Calculated properties

Within optB86b-vdW, chromium on the silicon site in SrSiO₃ (space group #221) (1 out of 8) is found to have a calculated maximum gap around the Fermi energy of 1.527 eV and a calculated electronic gap between occupied and empty levels of 0.000 eV.

Within mBEEF, gold on the zinc site (site 1 of 3) in Hf₆CuZn₅ (space group #12) (1 out of 10) (remark: doubtful: it includes the strain energy of another functional's geometry) is found to have a substitutional energy of -0.58 eV.

Within DFT-PBEsol, Ag substituting for Cd in CsKCd2Sb2 (space group P-3m1) (1 in 8) (remark: doubtful) is found to have a total spin moment m_s of the cell of 0.288 Bohr magnetons and a highest spin magnetic moment among all atomic sites of 0.031 Bohr magnetons.

Cadmium on the copper site in Cu3Au-type PtCu₃ (1 out of 24) was studied in DFT-PBEsol, where its substitutional energy equals -0.02 eV.

Within DFT-r2SCAN, the (0 1 0) face of Pb₃S₂Se (space group #11) (8.4 Å thin film) is found to have a surface formation energy of 0.28 J/m².

Within DFT-r2SCAN, phosphorus on the oxygen site (site 4 of 8) in Hf₃TiO₈ (space group #6) (1 out of 32) (remark: doubtful: two programs disagree under PBEsol) is found to have a substitutional energy of 7.49 eV.

Within DFT-HSE06, lead on the thallium site (site 1 of 2) in KTl (space group #194) (1 out of 16) is found to have a highest spin magnetic moment among all atomic sites of 0.122 Bohr magnetons.

Au substituting for Cu (next to 6 Cu and 6 Ir) in Ir3PtCu4 (space group C2/m) (1 in 16) was studied in DFT-HSE06, where its electronic density of states near the Fermi level (within about 0.4 eV) equals 0.756 states/eV per atom.

Within MS-B86bl, LaSc₃Zn₄ (space group #123) is found to have an electronic density of states near the Fermi level (within about 0.4 eV) of 0.866 states/eV per atom.

In₃GaAs₂SbP (space group #5) was studied in MACE-MPA-0 (machine-learned potential), where its B_0 equals 52 GPa.

Within DFT-PBEsol, Fe₂Nb₂O₇ (space group #12) is found to have a highest spin magnetic moment among all atomic sites of 3.408 Bohr magnetons.

Within DFT-HSE06, the (0 0 1) face of Cs₂PuO₂Cl₄ (space group #12) (11.8 Å thin film) is found to have an ionisation energy of 7.62 eV.

Iridium on the chromium site in cubic Laves phase TiCr₂ (1 out of 16) was studied in r²SCAN+rVV10, where its electronic density of states near the Fermi level (within about 0.4 eV) equals 0.633 states/eV per atom.

Within SevenNet-l3i5 (machine-learned potential), a neutral Mn interstitial in Rb2Mn3S4 (space group C2/m) (36-atom cell, from the pure elements) (remark: not the ground state) is found to have a formation energy E_f of 0.67 eV.

La₂YAlO₆ (space group #14) was studied in MACE-MPA-0 (machine-learned potential), where its Voigt–Reuss–Hill shear modulus equals 70.58 GPa, its Young's modulus E in the Hill approximation equals 184.0 GPa, its max. Γ phonon freq. (computed cell) equals 628.5 cm-1, its LaYO₃–LaAlO₃ mixing energy (Pnma endmembers as reference) equals 62.56 meV atom⁻¹, its ν_VRH equals 0.304 and its polycrystalline longitudinal elastic wave velocity v_l equals 6.392 km/s.

Ga substituting for B (site 1 of 2) in BS2 (space group P21/c) (1 in 16) was studied in r²SCAN+D3(BJ), where its a equals 6.907 Å, its b-axis lattice constant equals 10.62 Å, its length of lattice vector c equals 7.717 Å, its mean dopant-site bond length (CN = 3) equals 2.173 Å and its change in average atomic volume equals 1.919 %.